Calculated properties

With DFT-r2SCAN, we obtain for an O vacancy with one extra N atom near the interface between (001)-oriented bixbyite In₂O₃ and an amorphous Al₂O₃ overlayer (2.4 Å into the bixbyite In2O3 from interface 1) (remark: one site in one model; a metastable level in HSE06; the defect moves or rebonds away from this site; includes a wider rearrangement of the stack; the same calculation in HSE06 missed its lab check) an E(+3/+2) − EV in bixbyite In₂O₃ of 0.99 eV.
Calculations on KTaO₃ crystallized in a perovskite lattice ((111) film at 0% biaxial strain, space group Pm-3m) with r²SCAN+rVV10 (remark: not checked against measurements) yield a Ta effective coordination number of 6, a maximum deviation of tantalum from its ideal crystallographic position of 0.00 Å and a maximum deviation of oxygen from its ideal crystallographic position of 0.00 Å.
Calculations on C on O's site with added H near the interface of amorphous SiO₂ on amorphous InGaZnO₄ (model 2) (6.6 Å into the amorphous InGaZnO4 from interface 1) with HISS (remark: one site in one model; includes a wider rearrangement of the stack; an unsure charge correction; a nearby site is lower; a lower state of another sort isn't counted; its depth differs with its charge; not checked against measurements) yield a hydrogen binding energy (positive when bound, relative to the free atom) for a charge-conserving reaction at q = +3 of 0.67 eV.
With DFT-r2SCAN, we obtain for interstitial H next to interstitial O in cubic Y2O3 (Ia-3) (charge -1, C1 symmetry, local vibrational mode: the 5th highest of 5, mostly of atoms other than the defect's H and O) (remark: may lie within the host's longitudinal optical band) a fraction of the mode's kinetic energy on an O atom 2.64 Å from the defect O (larger fraction of 2 such atoms) of 0.21, a fraction of the mode's kinetic energy on a nearby O atom of 0.13, a fractional contribution to the mode kinetic energy from the lesser contributor of 2 oxygen atoms 2.64 Å from the defect's oxygen of 0.11 and a squared amplitude of the normalized mass-weighted eigenvector on one O atom at a distance of 2.68 Å from the defect O of 0.03.
Calculations on TiRuP (No. 189) with r²SCAN + Boltzmann transport (remark: this method missed its lab check; the lattice has imaginary phonons at 295 K in one or more functionals; the mean free path is too short for Boltzmann transport to be reliable) yield a ρa(673 K), phonon-limited of 1020 μΩ·cm, a phonon-limited electrical resistivity along c at 673 K of 284 μΩ·cm and a direction-averaged phonon-limited resistivity at 673 K of 546 μΩ·cm.
With HSE06//r²SCAN+rVV10, we obtain for the reaction H(surface) + 1/2 F2(g) → F(surface) + 1/2 H2(g) on Ge(111) with top-site H termination (one H per top Ge atom) and 0.8 F per nm² substituted for H (1.25 nm² cell) (remark: r2SCAN+rVV10 missed its lab check on metals) a mean energy of reaction for building up this coverage from zero of -3.13 eV.
With DFT-HSE06, we obtain for V_O near the interface of orthorhombic HfO₂ with its (100) face on amorphous SiO₂ (1.8 Å into the orthorhombic HfO2 from interface 2, at a site bonded to 3 Hf) (remark: one site in one model; a metastable level; not converged with the cell's size; this method missed its lab check; includes rebonding) a Franck–Condon level for the -1 → -2 charge change, measured up from the VBM of orthorhombic HfO₂ of 5.97 eV, a reorganisation energy released in charge state -2 after vertical charge transition from -1 of 0.92 eV, a Franck–Condon level for the -2 → -1 charge change, measured up from the VBM of orthorhombic HfO₂ of 4.10 eV, a reorganisation energy released in charge state -1 after vertical charge transition from -2 of 0.95 eV and a ΔQ = (Σ mi ΔR_i²)^½ between charge states -1 and -2 of 6.7 amu^½ Å.
Calculations on P substituting for Si complexed with La substituting for Zr in zircon-type ZrSiO₄ (charge -2, atom: Si with 4 O at 1.67 to 1.71 Å and 1 P at 2.30 Å, 2.3 Å from the defect) with DFT-r2SCAN yield a Si Bader charge q (ground state) of 3.13 e and a Δq_Bader(Si) relative to the pristine bulk of -0.06 e.